Calculated properties

thermal ALD cycle W(CH3)6/purge/O3/purge/H2/purge for W growth on W(110) (doses: 10 Pa for 2 s then 100 Pa for 10 s then 100 Pa for 10 s, with 5 s purges) was studied in a mean-field microkinetic model on rev-vdW-DF2 (worse than guessing on published processes) (remark: this model missed its lab check; the model has no sink for the precursor's carbon, so any that stays limits growth; saturation is unsure, as dense layers rebuild the surface; self-limited growth), where its net W growth per cycle (200 °C) equals 2.3 atoms/nm², its net W growth per cycle (300 °C) equals 1.8 atoms/nm² and its net W growth per cycle (400 °C) equals 2.0 atoms/nm².